First-principles data

Q: What does r2SCAN with spin–orbit coupling give for hole transport in BaYGe₄N₇ in P6₃mc?
A: The 900 K Seebeck coefficient when doped to 1e+18 carriers per cubic centimeter is 800 μV K⁻¹, the 900 K Seebeck coefficient when doped to 1e+19 carriers per cubic centimeter is 601 μV K⁻¹, the 900 K Seebeck coefficient when doped to 1e+20 carriers per cubic centimeter is 403 μV K⁻¹ and the 900 K Seebeck coefficient when doped to 1e+21 carriers per cubic centimeter is 204 μV K⁻¹.

Task: estimate the r2SCAN+U result for Mn₇SiO₁₂ in I4₁/acd (calculated at 600 K).
Answer: median mean free path of heat-carrying phonons 18 nm, median group velocity of heat-carrying phonons 3.8 km s⁻¹ and thermal-conductivity-weighted median phonon lifetime 5.0 ps

Q: What does r²SCAN give for BiGaS₃ in Ama2?
A: The n (E ∥ a) is 2.799, the refractive index for light polarized along the b axis is 2.342 and the n (E ∥ c) is 2.684.

Task: estimate the r2SCAN+U result for marokite (CaMn₂O₄).
Answer: formation energy per atom -2.47 eV/atom

Task: estimate the r2SCAN+U result for Ba₄MnSn₃O₁₂ in Im3̄m (calculated at 300 K).
Answer: lattice component of thermal conductivity (κ_l) 6.1 W/m·K, monoisotopic lattice thermal conductivity 6.5 W/m·K, phonon thermal conductivity for a grain size of 100 nm 4.3 W/m·K, thermal diffusivity of the lattice 2.4 mm²/s, volumetric specific heat at constant volume 2.53 MJ/(m³ K) and heat-capacity-weighted phonon–phonon linewidth in per cent of frequency 2.1

Task: estimate the r²SCAN result for LaY5N6 in C2/m (remark: without LO-TO splitting).
Answer: highest optical phonon frequency at Γ 559 cm^-1

Task: estimate the r²SCAN result for Y2RhSbO7 in Imma.
Answer: square root of the per-axis mean-square displacement (MSD) of Y at 298 K 0.069 Å, square root of the per-axis mean-square displacement (MSD) of Rh at 298 K 0.049 Å, square root of the per-axis mean-square displacement (MSD) of Sb at 298 K 0.049 Å and square root of the per-axis mean-square displacement (MSD) of O at 298 K 0.071 Å

Q: What does r²SCAN give for NaTbO2 in I41/amd (at 300 K)?
A: The lattice contribution to the thermal conductivity parallel to a is 7.0 W/m·K, the κ_lat (b axis) is 7.0 W/m·K and the κ_L along c is 5.8 W/m·K.

Q: What does r2SCAN+U+rVV10 give for V₂Te₂O₇F₂ in P1̄?
A: The vibrational Helmholtz free energy at 50 K is 68 meV/atom, the vibrational Helmholtz free energy at 100 K is 66 meV/atom, the vibrational Helmholtz free energy at 200 K is 56 meV/atom, the vibrational Helmholtz free energy at 298 K is 38 meV/atom, the vibrational Helmholtz free energy at 600 K is -51 meV/atom and the vibrational Helmholtz free energy at 1000 K is -225 meV/atom.

Task: estimate the HSE result for BaTa₂O₃(AsO₄)₂ in R3̄m.
Answer: clamped-ion dielectric permittivity ε(∞) 3.39, n 1.84, optical anisotropy Δn 0.067, electronic zero-frequency reflectivity R(0) 0.088 and high-frequency polarizability α_∞ 26.3 Å³ per formula unit

Task: estimate the r2SCAN+U result for SrMgCoF₆ in P3̄1c (calculated at 300 K).
Answer: lattice contribution to the thermal conductivity parallel to a 4.3 W/m·K, κ_lat (b axis) 4.3 W/m·K and κ_L along c 3.4 W/m·K

Task: estimate the r²SCAN result for AgSeF₅ in Cc.
Answer: main Raman peak position 507 cm^-1, area percentage of the strongest Raman peak 26, scattering efficiency of the strongest Raman line 140 ×10⁻⁹ per cm per sr, Raman scattering efficiency integrated over the whole spectrum 540 ×10⁻⁹ per cm per sr and ⟨ε_∞⟩ 2.64